Simulation summary

RPA@r²SCAN predicts that CO2 (P42/mnm) (started as P42/mnm) has an energy per atom referenced to the Pbcn structure of -12.43 meV per atom.